Computed values

According to r2SCAN, Ti₂C (Pbcn) has an average interband contribution to Im(ε) in the 800–2500 nm range of 33.
According to r2SCAN, K₂Li₂GeO₄ (P-1) has a calculated direct gap E_g^dir of 4.40 eV.